Crystal; System; Method; Remark; Result
amorphous HfO2 surface with OH at an areal density of 6.7 nm⁻²; Hf atom (bonded to 3 N and 5 C, and to O of the surface) of intact adsorbed HfCp(NMe2)3, at a coverage of 0.84/nm²; PBEsol ΔSCF on r²SCAN+rVV10 geometries; "its lab check passed, but had no case like this; one small patch, and a learned potential made the glass; at best metastable, as a reacted form is lower; a bond of the surface opens; less sure for a transition metal in a compound"; Hf 4f7/2 BE shift from the substrate signal 0.06 eV
(101) surface of α-cristobalite SiO2 with a single-silanol density of 4.9 nm⁻²; "Hf atom (in C8H21HfN2O2; bonded to O and 2 N, and to 2 O of the surface) of the adsorbed product of the step O-Hf(NEtMe)3* + glycol → O-Hf(NEtMe)2(OCH2CH2OH)* + HNEtMe (earlier: Hf(NEtMe)4 binds at O-H and loses NEtMe as HNEtMe), at a coverage of 0.61/nm²"; r²SCAN ΔSCF on r²SCAN+rVV10 geometries; "not checked against measurements; the product may have lower forms; less sure for a transition metal in a compound"; "Hf 4f7/2 binding energy shift relative to Hf bonded to 4 N in gas-phase Hf(NEtMe)4 1.26 eV; initial-state part of the Hf 4f7/2 shift (relative to Hf bonded to 4 N in gaseous Hf(NEtMe)4) 1.54 eV; final-state (screening) part of the Hf 4f7/2 shift (relative to Hf bonded to 4 N in gaseous Hf(NEtMe)4) -0.28 eV"